Calculations on p-type transport in MgZn2O3 (space group P-3m1) with HSE06 + spin-orbit coupling yield a Seebeck coefficient S at T = 600 K and doping concentration 1e+18 cm⁻³ of 847 μV/K, a Seebeck coefficient S at T = 600 K and doping concentration 1e+19 cm⁻³ of 649 μV/K, a Seebeck coefficient S at T = 600 K and doping concentration 1e+20 cm⁻³ of 452 μV/K and a Seebeck coefficient S at T = 600 K and doping concentration 1e+21 cm⁻³ of 267 μV/K. Calculations on p-type transport in LaCuSnSe3 (space group P21/m) with r2SCAN + spin-orbit coupling (remark: The undoped crystal's own electrons and holes change the coefficient by 10 μV/K or more up to 10¹⁸ per cm³ at 900 K, and the second set's often at heavier doping and lower temperature too. Those values hang on the gap, and on giving electrons and holes the same relaxation time. r2SCAN usually makes a gap too narrow) yield a Seebeck coefficient S at T = 600 K and doping concentration 1e+18 cm⁻³ of 648 μV/K, a Seebeck coefficient S at T = 600 K and doping concentration 1e+19 cm⁻³ of 451 μV/K, a Seebeck coefficient S at T = 600 K and doping concentration 1e+20 cm⁻³ of 261 μV/K and a Seebeck coefficient S at T = 600 K and doping concentration 1e+21 cm⁻³ of 109 μV/K. With HSE06 + spin-orbit coupling, we obtain for n-type carriers in LaAuO (space group P4/nmm) a Seebeck coefficient S at T = 600 K and doping concentration 1e+18 cm⁻³ of -227 μV/K, a Seebeck coefficient S at T = 600 K and doping concentration 1e+19 cm⁻³ of -332 μV/K, a Seebeck coefficient S at T = 600 K and doping concentration 1e+20 cm⁻³ of -181 μV/K and a Seebeck coefficient S at T = 600 K and doping concentration 1e+21 cm⁻³ of -29 μV/K. With r2SCAN + spin-orbit coupling, we obtain for n-type carriers in Ba2SnSbP (space group P21/m) (remark: The undoped crystal's own electrons and holes change the coefficient by 10 μV/K or more up to 10¹⁸ per cm³ at 300 K, up to 10¹⁹ at 600 K and up to 10²⁰ at 900 K, and the second set's often at heavier doping and lower temperature too. Those values hang on the gap, and on giving electrons and holes the same relaxation time. r2SCAN usually makes a gap too narrow. HSE06 gives these bands a gap of 0.23 eV) a Seebeck coefficient S at T = 600 K and doping concentration 1e+18 cm⁻³ of -90 μV/K, a Seebeck coefficient S at T = 600 K and doping concentration 1e+19 cm⁻³ of -119 μV/K and a Seebeck coefficient S at T = 600 K and doping concentration 1e+20 cm⁻³ of -97 μV/K. With HSE06 + spin-orbit coupling, we obtain for p-type transport in BaMo2O4(PO4)2 (space group P21/c) (remark: The holes are so heavy that they may hop rather than move in bands, which the calculation assumes) a Seebeck coefficient S at T = 600 K and doping concentration 1e+18 cm⁻³ of 816 μV/K, a Seebeck coefficient S at T = 600 K and doping concentration 1e+19 cm⁻³ of 617 μV/K, a Seebeck coefficient S at T = 600 K and doping concentration 1e+20 cm⁻³ of 419 μV/K and a Seebeck coefficient S at T = 600 K and doping concentration 1e+21 cm⁻³ of 219 μV/K. Calculations on electrons in PtGe2Te2Se2 (space group C2/m) with HSE06 + spin-orbit coupling yield a Seebeck coefficient S at T = 600 K and doping concentration 1e+18 cm⁻³ of -319 μV/K, a Seebeck coefficient S at T = 600 K and doping concentration 1e+19 cm⁻³ of -292 μV/K, a Seebeck coefficient S at T = 600 K and doping concentration 1e+20 cm⁻³ of -177 μV/K and a Seebeck coefficient S at T = 600 K and doping concentration 1e+21 cm⁻³ of -83 μV/K. Calculations on p-type transport in SiSeS (space group Ima2) with HSE06 + spin-orbit coupling yield a Seebeck coefficient S at T = 600 K and doping concentration 1e+18 cm⁻³ of 712 μV/K, a Seebeck coefficient S at T = 600 K and doping concentration 1e+19 cm⁻³ of 514 μV/K, a Seebeck coefficient S at T = 600 K and doping concentration 1e+20 cm⁻³ of 316 μV/K and a Seebeck coefficient S at T = 600 K and doping concentration 1e+21 cm⁻³ of 124 μV/K. With r2SCAN + spin-orbit coupling, we obtain for electrons in IrSiTe (space group P21/c) (remark: The undoped crystal's own electrons and holes change the coefficient by 10 μV/K or more up to 10¹⁸ per cm³ at 900 K, and the second set's often at heavier doping and lower temperature too. Those values hang on the gap, and on giving electrons and holes the same relaxation time. r2SCAN usually makes a gap too narrow. HSE06 gives these bands a gap of 1.51 eV) a Seebeck coefficient S at T = 600 K and doping concentration 1e+18 cm⁻³ of -726 μV/K, a Seebeck coefficient S at T = 600 K and doping concentration 1e+19 cm⁻³ of -528 μV/K, a Seebeck coefficient S at T = 600 K and doping concentration 1e+20 cm⁻³ of -334 μV/K and a Seebeck coefficient S at T = 600 K and doping concentration 1e+21 cm⁻³ of -157 μV/K. Calculations on electrons in Bi3O4Cl (space group C2/c) with HSE06 + spin-orbit coupling yield a Seebeck coefficient S at T = 600 K and doping concentration 1e+18 cm⁻³ of -535 μV/K, a Seebeck coefficient S at T = 600 K and doping concentration 1e+19 cm⁻³ of -340 μV/K, a Seebeck coefficient S at T = 600 K and doping concentration 1e+20 cm⁻³ of -166 μV/K and a Seebeck coefficient S at T = 600 K and doping concentration 1e+21 cm⁻³ of -56 μV/K. With r2SCAN + spin-orbit coupling, we obtain for p-type transport in ScHCl (space group R-3m) (remark: The undoped crystal's own electrons and holes change the coefficient by 10 μV/K or more up to 10²⁰ per cm³ at 300 K, up to 10²¹ at 600 K and up to 10²¹ at 900 K, and the second set's often at heavier doping and lower temperature too. Those values, of which some even have their sign reversed, hang on the overlap, and on giving electrons and holes the same relaxation time. r2SCAN can close a real gap. HSE06 gives these bands no gap) a Seebeck coefficient S at T = 600 K and doping concentration 1e+18 cm⁻³ of -39 μV/K, a Seebeck coefficient S at T = 600 K and doping concentration 1e+19 cm⁻³ of -39 μV/K, a Seebeck coefficient S at T = 600 K and doping concentration 1e+20 cm⁻³ of -36 μV/K and a Seebeck coefficient S at T = 600 K and doping concentration 1e+21 cm⁻³ of 6 μV/K. Calculations on p-type transport in GaAs (space group P42/mnm) with HSE06 + spin-orbit coupling yield a Seebeck coefficient S at T = 600 K and doping concentration 1e+18 cm⁻³ of 533 μV/K, a Seebeck coefficient S at T = 600 K and doping concentration 1e+19 cm⁻³ of 339 μV/K, a Seebeck coefficient S at T = 600 K and doping concentration 1e+20 cm⁻³ of 170 μV/K and a Seebeck coefficient S at T = 600 K and doping concentration 1e+21 cm⁻³ of 66 μV/K. With r2SCAN + spin-orbit coupling, we obtain for holes in CaGaSn (space group P63/mmc) (remark: The undoped crystal's own electrons and holes change the coefficient by 10 μV/K or more up to 10²⁰ per cm³ at 300 K, up to 10²⁰ at 600 K and up to 10²¹ at 900 K, and the second set's often at heavier doping and lower temperature too. Those values, of which some even have their sign reversed, hang on the overlap, and on giving electrons and holes the same relaxation time. r2SCAN can close a real gap. HSE06 gives these bands no gap) a Seebeck coefficient S at T = 600 K and doping concentration 1e+18 cm⁻³ of -26 μV/K, a Seebeck coefficient S at T = 600 K and doping concentration 1e+19 cm⁻³ of -26 μV/K, a Seebeck coefficient S at T = 600 K and doping concentration 1e+20 cm⁻³ of -22 μV/K and a Seebeck coefficient S at T = 600 K and doping concentration 1e+21 cm⁻³ of 19 μV/K. With r2SCAN + spin-orbit coupling, we obtain for n-type carriers in Bi2OS2 (space group P4/nmm) (remark: The undoped crystal's own electrons and holes change the coefficient by 10 μV/K or more up to 10¹⁸ per cm³ at 600 K and up to 10¹⁹ at 900 K, and the second set's often at heavier doping and lower temperature too. Those values hang on the gap, and on giving electrons and holes the same relaxation time. r2SCAN usually makes a gap too narrow. HSE06 gives these bands a gap of 0.64 eV) a Seebeck coefficient S at T = 600 K and doping concentration 1e+18 cm⁻³ of -335 μV/K, a Seebeck coefficient S at T = 600 K and doping concentration 1e+19 cm⁻³ of -334 μV/K, a Seebeck coefficient S at T = 600 K and doping concentration 1e+20 cm⁻³ of -146 μV/K and a Seebeck coefficient S at T = 600 K and doping concentration 1e+21 cm⁻³ of -44 μV/K. With HSE06 + spin-orbit coupling, we obtain for p-type transport in Al2GeTe (space group I-42d) a Seebeck coefficient S at T = 600 K and doping concentration 1e+18 cm⁻³ of 574 μV/K, a Seebeck coefficient S at T = 600 K and doping concentration 1e+19 cm⁻³ of 380 μV/K, a Seebeck coefficient S at T = 600 K and doping concentration 1e+20 cm⁻³ of 208 μV/K and a Seebeck coefficient S at T = 600 K and doping concentration 1e+21 cm⁻³ of 84 μV/K. Calculations on holes in CH3NH3AsO2·H2O (space group P21) with HSE06 + spin-orbit coupling yield a Seebeck coefficient S at T = 600 K and doping concentration 1e+18 cm⁻³ of 647 μV/K, a Seebeck coefficient S at T = 600 K and doping concentration 1e+19 cm⁻³ of 448 μV/K, a Seebeck coefficient S at T = 600 K and doping concentration 1e+20 cm⁻³ of 250 μV/K and a Seebeck coefficient S at T = 600 K and doping concentration 1e+21 cm⁻³ of 66 μV/K. Calculations on electrons in BaSb2B2O7 (space group R32) with HSE06 + spin-orbit coupling yield a Seebeck coefficient S at T = 600 K and doping concentration 1e+18 cm⁻³ of -648 μV/K, a Seebeck coefficient S at T = 600 K and doping concentration 1e+19 cm⁻³ of -450 μV/K, a Seebeck coefficient S at T = 600 K and doping concentration 1e+20 cm⁻³ of -252 μV/K and a Seebeck coefficient S at T = 600 K and doping concentration 1e+21 cm⁻³ of -71 μV/K. With HSE06 + spin-orbit coupling, we obtain for electrons in Sr2Zn(OH)6 (space group P21/c) a Seebeck coefficient S at T = 600 K and doping concentration 1e+18 cm⁻³ of -468 μV/K, a Seebeck coefficient S at T = 600 K and doping concentration 1e+19 cm⁻³ of -273 μV/K and a Seebeck coefficient S at T = 600 K and doping concentration 1e+20 cm⁻³ of -106 μV/K. Calculations on n-type carriers in ordered Mg0.8Cd0.2Se (space group P3m1) with r2SCAN + spin-orbit coupling yield a Seebeck coefficient S at T = 600 K and doping concentration 1e+18 cm⁻³ of -384 μV/K, a Seebeck coefficient S at T = 600 K and doping concentration 1e+19 cm⁻³ of -188 μV/K and a Seebeck coefficient S at T = 600 K and doping concentration 1e+20 cm⁻³ of -37 μV/K. With HSE06 + spin-orbit coupling, we obtain for n-type carriers in LaHO (space group P4/nmm) a Seebeck coefficient S at T = 600 K and doping concentration 1e+18 cm⁻³ of -520 μV/K, a Seebeck coefficient S at T = 600 K and doping concentration 1e+19 cm⁻³ of -324 μV/K, a Seebeck coefficient S at T = 600 K and doping concentration 1e+20 cm⁻³ of -146 μV/K and a Seebeck coefficient S at T = 600 K and doping concentration 1e+21 cm⁻³ of -70 μV/K. Calculations on n-type carriers in Cs2TiF6 (space group Fm-3m) with HSE06 + spin-orbit coupling (remark: The electrons are so heavy that they may hop rather than move in bands, which the calculation assumes) yield a Seebeck coefficient S at T = 600 K and doping concentration 1e+18 cm⁻³ of -869 μV/K, a Seebeck coefficient S at T = 600 K and doping concentration 1e+19 cm⁻³ of -671 μV/K, a Seebeck coefficient S at T = 600 K and doping concentration 1e+20 cm⁻³ of -472 μV/K and a Seebeck coefficient S at T = 600 K and doping concentration 1e+21 cm⁻³ of -272 μV/K. Calculations on holes in Zn4B6O12Te (space group I-43m) with r2SCAN + spin-orbit coupling yield a Seebeck coefficient S at T = 600 K and doping concentration 1e+18 cm⁻³ of 819 μV/K, a Seebeck coefficient S at T = 600 K and doping concentration 1e+19 cm⁻³ of 621 μV/K, a Seebeck coefficient S at T = 600 K and doping concentration 1e+20 cm⁻³ of 422 μV/K and a Seebeck coefficient S at T = 600 K and doping concentration 1e+21 cm⁻³ of 222 μV/K. With HSE06 + spin-orbit coupling, we obtain for p-type transport in pyrochlore Ca2Nb2O7 a Seebeck coefficient S at T = 600 K and doping concentration 1e+18 cm⁻³ of 779 μV/K, a Seebeck coefficient S at T = 600 K and doping concentration 1e+19 cm⁻³ of 581 μV/K, a Seebeck coefficient S at T = 600 K and doping concentration 1e+20 cm⁻³ of 383 μV/K and a Seebeck coefficient S at T = 600 K and doping concentration 1e+21 cm⁻³ of 191 μV/K. With HSE06 + spin-orbit coupling, we obtain for n-type carriers in LiInRh4O8 (space group F-43m) a Seebeck coefficient S at T = 600 K and doping concentration 1e+18 cm⁻³ of -601 μV/K, a Seebeck coefficient S at T = 600 K and doping concentration 1e+19 cm⁻³ of -404 μV/K, a Seebeck coefficient S at T = 600 K and doping concentration 1e+20 cm⁻³ of -213 μV/K and a Seebeck coefficient S at T = 600 K and doping concentration 1e+21 cm⁻³ of -71 μV/K. Calculations on n-type carriers in LaIrO3 (space group Pnma) with r2SCAN + spin-orbit coupling (remark: The undoped crystal's own electrons and holes change the coefficient by 10 μV/K or more up to 10¹⁹ per cm³ at 900 K, and the second set's often at heavier doping and lower temperature too. Those values hang on the gap, and on giving electrons and holes the same relaxation time. r2SCAN usually makes a gap too narrow. HSE06 gives these bands a gap of 2.16 eV) yield a Seebeck coefficient S at T = 600 K and doping concentration 1e+18 cm⁻³ of -790 μV/K, a Seebeck coefficient S at T = 600 K and doping concentration 1e+19 cm⁻³ of -593 μV/K, a Seebeck coefficient S at T = 600 K and doping concentration 1e+20 cm⁻³ of -397 μV/K and a Seebeck coefficient S at T = 600 K and doping concentration 1e+21 cm⁻³ of -214 μV/K.